Calculated properties

formula & space group & system & method & remark & substitution energy [eV] \\
\hline
K6Cl5Br & P2/m & Cu substituting for K (site 4 of 4), 1 in 12 & DFT-PBE & - & 3.61 \\
spinel Ge$_3$N$_4$ & - & tin dopant on a germanium site (6-fold site), 1 of 12 replaced & PET-OMat-S (machine-learned potential) & - & 1.07 \\
Li$_2$CdZnP$_2$ & R3m, #160 & palladium dopant on a zinc site, biaxial ε$_∥$ = +2% in (0001) ({111} in cubic indices), 1/4 substitution & PET-OMAD-S (machine-learned potential) & - & 0.57 \\
Ga$_3$PAs$_2$ & Cm, #8 & sulfur dopant on an arsenic site (site 1 of 4), 1 of 8 replaced & DFT-PBE & doubtful: it includes the strain energy of another functional's geometry & 0.29 \\
AuAgTe$_4$ & P2/c, #13 & selenium dopant on a tellurium site (3-fold site), 1 of 16 replaced & DFT (LDA) & doubtful: it includes the strain energy of another functional's geometry & 0.20 \\
Zr$_3$Ti$_2$Si$_3$ & P6$_3$/mcm, #193 & tungsten dopant on a zirconium site, 1 of 12 replaced & BLYP & doubtful: it includes the strain energy of another functional's geometry & 1.48 \\
ordered W$_{0.75}$Mo$_{0.25}$S$_2$ & Pmm2, #25 & niobium dopant on a tungsten site (site 2 of 3), 1 of 6 replaced & r2SCAN+rVV10 & doubtful: it includes the strain energy of another functional's geometry & -0.71 \\
Nb$_2$W$_2$S$_5$Se$_3$ & P3m1, #156 & arsenic dopant on a sulfur site (site 1 of 5), 1 of 15 replaced & PBE+D3(BJ) & - & 2.15 \\
La$_2$Sb$_2$TeS & P4/nmm, #129 & selenium dopant on a sulfur site, 1 of 4 replaced & PBE+D3 & doubtful: it includes the strain energy of another functional's geometry & 0.32 \\
ordered NiGe$_{0.25}$Si$_{0.75}$ & R3, #146 & aluminum dopant on a germanium site, 1 of 4 replaced & PET-OMAD-S (machine-learned potential) & - & -1.31 \\
MgBeZn$_4$Se$_6$ & P3m1, #156 & antimony dopant on a zinc site (site 1 of 4), 1 of 12 replaced & PET-OMat-S (machine-learned potential) & - & 2.76 \\
AlAsN2O & Cc & Hg substituting for Al, 1 in 6 & r2SCAN+D3(BJ)-ATM & doubtful: it includes the strain energy of another functional's geometry & 8.06 \\